Simulation summary

r2SCAN+rVV10 gives a (1 0 3) slab of SrRh2Sb2 [No. 139] a WF of 4.02 eV.

r2SCAN gives H|Ge2Si2|CN with 14.5×10¹² holes per cm² an electric-field-induced change in Eg of 118 meV.

r2SCAN+rVV10 predicts that YZnAsO [No. 129] has a crystal density of 6.00 g/cc, a formation energy ΔEcp relative to the most competing phases of -39 meV atom⁻¹ and a cohesive energy of the solid of 5.05 eV atom⁻¹.

band alignment in G0W0 (on r2SCAN's bands) gives a (10-14) slab of geikielite (MgTiO3) [No. 148] an IP (G0W0) of 8.78 eV and a G0W0 electron affinity of the most stable surface of 2.84 eV.

r2SCAN gives pure-silica chabazite (SiO2) a formation energy of -3.00 eV atom⁻¹. In the lab, SiO2 (alpha, P3121) shows a formation enthalpy of -910.94 kJ/mol, or -3.1471 eV/atom (298 K).

embedded-cluster CASCI(3,5) on r2SCAN orbitals gives Rb2LiGaF6:Cr³⁺ under a pressure of 5 GPa a ²E excitation energy of 1.954 eV, a ⁴T_2 absorption band maximum of 1.794 eV, a Stokes shift energy of the ⁴T_2 level of 0.348 eV and an emission photon energy of 1.446 eV.

DD-r2SCANH with spin-orbit coupling predicts that CsAlW2O8 [P-3m1] has an Eg^dir − Eg (DD-r2SCANH) of 0.00 eV.

DD-r2SCANH with spin-orbit coupling gives K2WO4 [C2/m] a computed bandgap energy of 8.47 eV.

r2SCAN+rVV10 predicts that Ca3Be4Zn2As6 [P-3m1] has a magnetic moment of 0.00 μB/atom.

r2SCAN predicts that NdNiIn [No. 189] has an atomic volume of 21.4 Å³ per atom.

r2SCAN gives Sr2ZnGe2OSe4S2 [No. 113] a magnetic moment of 0.00 μB/atom.

RPBE predicts that a (0 0 1) slab of TaRhTe4 [No. 31] has a RPBE-calculated oxygen adsorption energy ΔE_O* of 2.01 eV.

r2SCAN predicts that a (0001) slab of GaTe [No. 194] has a surface energy σ of 0.03 J/m².

PBEsol gives GaP (0.95 µm, 1e15 cm⁻³ doping) an energy above the parent binary compounds of 0.0 meV atom⁻¹.

PBE predicts that a (0 0 1) slab of Cs3Cu4Se4 [No. 10] has a surface energy σ of 0.19 J/m².

HSE06 gives LiSnIO6 [No. 149] a computed bandgap energy of 2.58 eV.

optB86b-vdW predicts that YCBr [No. 12] has an exfoliation energy of 17.7 meV/Å^2.

r2SCAN gives the (103) surface of ZrCo2Si2 [I4/mmm] an adsorption energy of the undissociated CH4 molecule with the r²SCAN meta-GGA of -0.16 eV.

r2SCAN+rVV10 gives the (210) surface of SrRhGa [P213] a surface energy σ of 1.03 J/m².

r2SCAN gives HfNF [R-3m] a magnetic moment of 0.00 μB/atom.

r2SCAN gives a (0001) slab of NbAsSe2 [No. 166] a WF of 5.59 eV.

HSE06 with PBE spin-orbit shift and PBE potential alignment gives GaP on Si7Ge (ε = +1%) with anion-first stacking (remark: positive if it keeps its carrier in the second material) a valence-band discontinuity ΔEV of 0.114 eV and a CBM offset of 1.02 eV.

r2SCAN gives YOF [No. 93] a crystal density of 5.20 g/cc, a formation energy ΔEcp relative to the most competing phases of 74 meV atom⁻¹ and a cohesive energy of the solid of 6.75 eV atom⁻¹. Experiment gives YOF (phase not stated) a density of 5.18 g/cm³.

r2SCAN+rVV10 predicts that Ba2AuO2I [No. 12] has an atomic volume of 29.8 Å³ per atom.